First-principles data

formula; symmetry; case; theory; remark; substitutional energy [eV]
o-HfO2; Pca2_1; hydrogen on the oxygen site (4-fold site), substitution level 1/16; LDA; doubtful: it includes the strain energy of another functional's geometry; 6.53